First-principles data

Boltzmann equation in r2SCAN+U run on rhombohedral AlCr(BO₃)₂ (space group #148), temperature: 300 finished: mean relative phonon linewidth at room temperature (BTE, r2SCAN+U) = 0.56 %, off-diagonal share of the phonon thermal conductivity at room temperature in an r2SCAN+U BTE calculation = 0.75 %